Within rev-vdW-DF2, a free-standing 2D crystal of GeBi$_2$SeTe$_3$ (parallel bilayer, Te-on-Se stacking) (remark: doubtful) is found to have a density of states within about 0.2 eV of the Fermi level of 0.084 states/eV per atom.
Within PW91, a free-standing 2D crystal of CoTe$_2$ (2L, θ = 180°, Te atop Te) is found to have a density of states within about 0.2 eV of the Fermi level of 0.601 states/eV per atom.